DFT results

HSE06 ΔSCF on r2SCAN+rVV10 geometries run on amorphous Al2O3 surface with OH at an areal density of 7.2 nm⁻², surface Al atom (bonded to 3 O, and to S of the adsorbate; 1.7 Å below the adsorbate-free surface's top heavy atom) beside reacted atomic S (turned into HOS (with OH from the slab, on Al)), coverage 0.90 per nm² (remark: its lab check passed, but had no case like this; one small patch, and a learned potential made the glass; the surface is metastable, as it has a lower form; other products may be lower) finished: Al 2p3/2 chemical shift referenced to the substrate's own Al 2p3/2 line = 0.48 eV
r2SCAN ΔSCF on r2SCAN+rVV10 geometries run on bare AlN(10-10), surface Al atom (bonded to H and 3 N; 0.1 Å above the adsorbate-free surface's top heavy atom) beside reacted SiH4 (split into SiH3 (on N) and H (on Al)), coverage 1.08 per nm² (remark: its lab check passed, but had no case like this; other products may be lower) finished: Al 2p3/2 chemical shift referenced to the substrate's own Al 2p3/2 line = 0.50 eV, Al 2p3/2 CLS in the initial-state approximation, relative to the substrate peak = 0.30 eV, final-state component of the Al 2p3/2 CLS (referenced to the substrate line) = 0.20 eV
r2SCAN ΔSCF on r2SCAN+rVV10 geometries run on pristine RuAl (110) facet, surface Al atom (bonded to 6 Ru and 3 Al, and to 2 C of the adsorbate; 0.3 Å below the adsorbate-free surface's top heavy atom) beside reacted HfCp(NMe2)3 (split into C11H22HfN3 (on Al and Ru) and H (on Ru)), coverage 1.00 per nm² (remark: its lab check passed, but had no case like this; other products may be lower) finished: Al 2p3/2 chemical shift referenced to the substrate's own Al 2p3/2 line = 0.32 eV, Al 2p3/2 CLS in the initial-state approximation, relative to the substrate peak = 0.35 eV, final-state component of the Al 2p3/2 CLS (referenced to the substrate line) = -0.03 eV
RPBE ΔSCF on r2SCAN+rVV10 geometries run on pristine NiAl (110) facet, surface Al atom (bonded to 6 Ni and 4 Al, and to Ni of the adsorbate; level with the adsorbate-free surface's top heavy atom; one of 2 alike) beside intact adsorbed Ni(CO)4, coverage 1.08 per nm² (remark: its lab check passed, but had no case like this; partly dissociated, with a bond stretched by over 18%; at best metastable, as a reacted form is lower) finished: Al 2p3/2 chemical shift referenced to the substrate's own Al 2p3/2 line = 0.18 eV
PBEsol ΔSCF on r2SCAN+rVV10 geometries run on (0001) face of beta-Si3N4 bearing 6.0 NH2 and 6.0 NH species per square nanometre, Al atom (bonded to 3 N, and to N of the surface) of intact adsorbed Al(NMe2)3, coverage 0.67 per nm² (remark: not checked against measurements) finished: core-level Al 2p3/2 binding-energy shift (relative to Al bonded to 3 N in gaseous Al(NMe2)3) = -2.07 eV
PBEsol ΔSCF on r2SCAN+rVV10 geometries run on bare Ir(111), Al atom (bonded to 3 Cl, and to Ir of the surface) of intact adsorbed AlCl3, coverage 0.98 per nm² (remark: not checked against measurements) finished: shift in Al 2p3/2 core ionisation energy (binding energy plus adsorbate-free surface work function) relative to aluminum attached to 3 Cl in AlCl3 gas = -3.36 eV
PBEsol ΔSCF on r2SCAN+rVV10 geometries run on clean Cu(111), Al atom (bonded to 3 F, and to Cu of the surface) of intact adsorbed AlF3, coverage 1.14 per nm² (remark: not checked against measurements) finished: shift in Al 2p3/2 core ionisation energy (binding energy plus adsorbate-free surface work function) relative to aluminum attached to 3 F in AlF3 gas = -5.13 eV
PBEsol ΔSCF on r2SCAN+rVV10 geometries run on amorphous InGaZnO4 surface with OH at an areal density of 6.9 nm⁻², Al atom (bonded to 2 C and Cl, and to O of the surface) of intact adsorbed AlMe2Cl, coverage 0.86 per nm² (remark: not checked against measurements; one small patch, and a learned potential made the glass; the surface is metastable, as it has a lower form; a bond of the surface opens) finished: Al 2p3/2 core-level shift with respect to Al bound to 2 C and Cl in gaseous dimethylaluminum chloride = -2.22 eV
HSE06 ΔSCF on r2SCAN+rVV10 geometries run on (-111)-oriented monoclinic HfO2 after surface hydroxylation (2.3 × 10¹⁴ terminal and 2.3 × 10¹⁴ bridging OH groups/cm²), Al atom (bonded to 2 C and Cl, and to O of the surface) of intact adsorbed AlMe2Cl, coverage 0.76 per nm² (remark: not checked against measurements) finished: Al 2p3/2 core-level shift with respect to Al bound to 2 C and Cl in gaseous dimethylaluminum chloride = -2.34 eV